Simulation summary

When Mn diffusion by exchange with a vacancy in molybdenum disilicide (I4/mmm, tetragonal) (substitutional on the Mo site, paired with a Mo vacancy, chemical potentials limited by the elemental phases or spontaneous vacancy formation, competing compounds neglected) is calculated with PBEsol on r²SCAN geometries (remark: the same calculation in r2SCAN missed its lab check; may not be converged with the cell's size; an upper bound; a lower path may be missing; diffusion in real samples may be far faster), the activation energy of diffusion with equilibrium vacancies (Mo-rich) is 9.90 eV and the activation energy of diffusion with equilibrium vacancies (Si-rich) is 8.10 eV.